| Formula | Space group | Case | Method | Remark | Result |
|---|---|---|---|---|---|
| Al2ZrO5 | Cmcm | - | rigid-ion Morse (force field) | - | minimum optical phonon frequency ω_min at the Γ point (imaginary modes negative) 105.3 cm⁻¹ |
| FeSe | - | two-dimensional crystal, uniaxial ε = +2% along the shortest lattice translation | DFT (PBE) | doubtful | minimum optical phonon frequency ω_min at the Γ point (imaginary modes negative) 142.1 cm⁻¹ |
| A15 Mo3Os | Pm-3n | -2.4% biaxial strain in the (001) plane | DFT (PBEsol) | - | minimum optical phonon frequency ω_min at the Γ point (imaginary modes negative) 88.27 cm⁻¹ |
| LaPd2As2 | P4/mmm | - | PW91 | - | minimum optical phonon frequency ω_min at the Γ point (imaginary modes negative) 56.28 cm⁻¹ |
| Fe8PtNi3 | P-3m1 | - | MACE-MPA-0 (machine-learned potential) | - | minimum optical phonon frequency ω_min at the Γ point (imaginary modes negative) 20.97 cm⁻¹ |
| LiCaGaF6 | P-31c | - | DFT (PBE) | - | minimum optical phonon frequency ω_min at the Γ point (imaginary modes negative) 86.84 cm⁻¹; orientationally averaged electronic relative permittivity εr,∞ 2.148; directionally averaged long-wavelength refractive index 1.466; ne − no -0.004 |
| hexagonal WSeTe | P-6m2 | - | DFT-LDA | - | minimum optical phonon frequency ω_min at the Γ point (imaginary modes negative) 25.54 cm⁻¹ |
| MgGeN2 | P3m1 | - | PBE+D3 | - | minimum optical phonon frequency ω_min at the Γ point (imaginary modes negative) 153.0 cm⁻¹ |
| cubic MgRu2 | Fd-3m | - | SevenNet-0 (machine-learned potential) | - | minimum optical phonon frequency ω_min at the Γ point (imaginary modes negative) 59.91 cm⁻¹ |
| rhombohedral CaGa2SnO6 | R-3 | at a pressure of 3 GPa | DFT (PBEsol) | - | minimum optical phonon frequency ω_min at the Γ point (imaginary modes negative) 125.9 cm⁻¹; orientationally averaged electronic relative permittivity εr,∞ 3.586; directionally averaged long-wavelength refractive index 1.894; ne − no -0.198 |
| orthorhombic K2S3 | Cmc21 | ε_biax = -1.5% in the (001) plane | DFT (PBEsol) | - | minimum optical phonon frequency ω_min at the Γ point (imaginary modes negative) 61.82 cm⁻¹ |
| In2GaAs3 | P3m1 | - | DFT (PBEsol) | - | minimum optical phonon frequency ω_min at the Γ point (imaginary modes negative) 38.40 cm⁻¹ |